DFT results

| Compound | Space group | System | Functional | Remark | Result |
|---|---|---|---|---|---|
| Cu5Co4 | No. 139 | on the lattice of Co4Pt5 | EAM (force field) | without LO-TO splitting | maximum zone-center phonon frequency (no LO-TO splitting) 193 1/cm |
| PtSnS3Te | No. 156 | - | r²SCAN+rVV10 | - | cell parameter a 3.676 Å; c-axis length 11.76 Å; D_calc 6.483 g cm⁻³; average nearest-neighbour interatomic distance 2.553 Å |
| Zn4SSe2Te | Amm2 | - | BEEF-vdW | - | V/N 24.7 Å^3/atom |
| MoZr2HfN4 | No. 47 | - | PBEsol | - | minimum optical phonon frequency ω_min at the Γ point (imaginary modes negative) -110.4 1/cm |